Computed values

According to DFT-r2SCAN, chalcopyrite CuGaS2 (I-42d) (-3.6% biaxial strain in the (110) plane) has an E(ε) − E(0) of 25.87 meV atom⁻¹ and an average in-plane normal stress (+ tensile, − compressive) of -6.236 GPa.